1. 4H-silicon carbide, Cl dopant on a C site neighboring a vanadium dopant on a Si site, 4H polytype, charge -1, spin 3/2, on the hexagonal site of C and the hexagonal site of Si, about Cs symmetry, nucleus: C with 4 Si at 1.87 to 1.89 Å, 3.3 Å from the atom with the most spin: r2SCAN on HSE06 geometries (remark: in a test radical the isotropic part was over 25% off the all-electron value) ¹³C Fermi contact term a 7.90 MHz, b(¹³C) (where A∥ = a + 2b) 1.16 MHz